Computed values

lead iodide, freestanding sheet, biaxially strained in plane by -0.5% | rSCAN | electron affinity: 3.82 eV
Cd2SSe, sheet | WC (remark: doubtful) | electron affinity: 4.58 eV